SCAN+rVV10 gives trigonal ZrSnS2Te2 (#156) a formation energy of -0.8 eV per atom.
r2SCAN+SOC predicts that rhombohedral ordered InAs0.25Sb0.75 (#160) has a formation energy of -0.3 eV per atom.
DFT-r2SCAN predicts that rhombohedral Ga2Al3As4N (#160) has a formation energy of -0.5 eV per atom.
PET-OMAD-S+D3(BJ) (machine-learned potential) predicts that triclinic ordered Mg0.5Hg0.5SnAs1.5P0.5 (#1) has a formation energy of -0.1 eV per atom.
DFT (LDA) predicts that rhombohedral GePb3C3Sn (#160) has a formation energy of 1.2 eV per atom.
DFT (LDA) predicts that Ba2LaSbO6 (R-3) has a formation energy of -3.0 eV per atom.
rVV10 gives TiReS2Te2 (P3m1) a formation energy of -0.5 eV per atom.
TM gives rhombohedral SrCu4As2 (#166) a formation energy of -0.4 eV per atom.